Formula; System; Functional; Remark; Monolayer thickness (from the uncoated surface's top atom to the molecules', not counting H) [Å]
bare TiO2(110) in the rutile structure; ordered monolayer of the alcohol C18H38O (R-OH → RO* + H*, R = octadecyl, H* on a surface anion), 2.61 molecules per nm², 1 per cell; rev-vdW-DF2; "this kind of calculation missed its lab check; sensitive to the slab's thickness"; 11.3
pristine GaN(10-10); ordered monolayer of the thiol C11H24OS (R-SH → RS* + H*, R = 11-hydroxyundecyl, H* on a surface anion), 4.06 molecules per nm², 2 per cell; rev-vdW-DF2; this kind of calculation missed its lab check; 12.4